Simulation summary

Formula & Space group & Method & Crystal density [g cm⁻³] & Nearest-neighbor distance averaged over all atoms [Å] & Cell parameter a [Å] & Cell length b [Å] & Cell length c [Å] & Angle between the a and c axes of the conventional cell [deg] \\
\hline
BaMgPtO$_{3}$ & No. 12 & HSE06 hybrid DFT & 7.591 & 2.078 & 12.62 & 3.980 & 7.629 & 112.5 \\